First-principles data

[r2SCAN+rVV10] Rb2Li2ThTe4 (C2/m): stiffness coefficient c44 = 10.3 GPa, stiffness coefficient c55 = 13.7 GPa, stiffness coefficient c66 = 17.7 GPa, stiffness coefficient c15 = 0.5 GPa, stiffness coefficient c25 = -0.3 GPa, stiffness coefficient c35 = 1.3 GPa
[r2SCAN meta-GGA] Ba5Ga2As (I4/mcm): cell volume per atom = 38.3 Å3/atom
[r2SCAN meta-GGA] Hf3FeAl12 (P4/mmm): DOS(E_F) = 0.32 per eV per atom
[r2SCAN meta-GGA] HfZr2Pd4As4 (Pm): average Hf Bader charge = 1.73 e, average Zr Bader charge = 1.69 e, average Pd Bader charge = -0.46 e, average As Bader charge = -0.82 e
[r2SCAN meta-GGA] HfRh2 (Pnma): mean Hf Bader volume = 12.1 Å³, mean Rh Bader volume = 17.7 Å³
[r2SCAN meta-GGA] Fe2Ga (P63/mmc): average Fe Bader charge = 0.08 e, average Ga Bader charge = -0.16 e
[r2SCAN meta-GGA] Pd2PtAl2 (Cmc21): 4d-projected electron count per Pd site in the occupied bands = 9.3, band center ε_4d − E_F of occupied Pd states = -3.63 eV, 5d-projected electron count per Pt site in the occupied bands = 9.1, band center ε_5d − E_F of occupied Pt states = -3.82 eV, 3p-projected electron count per Al site in the occupied bands = 2.1, band center ε_3p − E_F of occupied Al states = -4.24 eV
[r2SCAN meta-GGA] SrPtF5 (C2/c): mean Sr Bader volume = 17.6 Å³, mean Pt Bader volume = 14.9 Å³, mean F Bader volume = 16.4 Å³
[r2SCAN+rVV10] rock-salt cerium antimonide (remark: metallic, and in good metals electrons carry most of the heat): bulk/shear modulus ratio = 1.53, longitudinal wave velocity = 3.89 km/s, v_t = 2.30 km/s, average speed of sound = 2.55 km/s, characteristic Debye temperature Θ = 235 K, lower limit of lattice thermal conductivity = 0.45 W/(m K)
[r2SCAN meta-GGA] Ca3LaSi8 (P-4m2): absorption cross section per particle volume (C_abs/V) for a small sphere immersed in water, 400 to 700 nm = 19 μm²/μm³, absorption cross section per particle volume (C_abs/V) for a small sphere immersed in water, 700 to 1350 nm = 5.7 μm²/μm³
[r2SCAN+rVV10] ZrS4Cl6 (P-1): electron effective mass = 17.00 mₑ
[r2SCAN+rVV10] Cs2CeU2Se6 (C2/m): magnetic moment = 0.55 μB per atom
[r2SCAN meta-GGA] Ca3Au7Sn3 (P63/m): 5d-projected electron count per Au site in the occupied bands = 9.8, band center ε_5d − E_F of occupied Au states = -4.56 eV, 5s-projected electron count per Sn site in the occupied bands = 1.7, band center ε_5s − E_F of occupied Sn states = -7.32 eV, 5p-projected electron count per Sn site in the occupied bands = 3.3, band center ε_5p − E_F of occupied Sn states = -2.98 eV
[r2SCAN meta-GGA] Sc2RuAl (P4/mmm): EFG V_zz (Sc) = 2.25 ×10²¹ V/m², electric field gradient asymmetry η at the scandium nucleus = 0.46, abs(C_Q) for Sc = 12.0 MHz, Sc NQR frequency ν_NQR (highest line) = 2.51 MHz, EFG V_zz (Ru) = -1.13 ×10²¹ V/m², electric field gradient asymmetry η at the ruthenium nucleus = 0.00
[r2SCAN meta-GGA] CaMg6Al (Amm2): imaginary part of the interband dielectric function at 0.5 eV = 132, imaginary part of the interband dielectric function at 0.75 eV = 64, imaginary part of the interband dielectric function at 1 eV = 40, imaginary part of the interband dielectric function at 1.25 eV = 38, imaginary part of the interband dielectric function at 1.5 eV = 34, imaginary part of the interband dielectric function at 2 eV = 15
[r2SCAN meta-GGA] YbTiSbO6 (P312): ΔE_f = -2.70 eV per atom